4H-silicon carbide, interstitial fluorine atom adjacent to a scandium-for-silicon substitution, 4H polytype, charge +1, spin 1/2, on the quasi-cubic site of Si, about Cs symmetry, nucleus: Sc with 1 F at 1.88 Å, 4 C at 2.06 to 2.20 Å and 3 Si at 2.60 Å, part of the defect, 2.17 Å from the atom with the most spin by HSE06 (remark: transition-metal guests' couplings missed their lab check) -> ⁴⁵Sc isotropic hfc constant 28.9 MHz, b(⁴⁵Sc) (where A_∥ = a + 2b) 28.1 MHz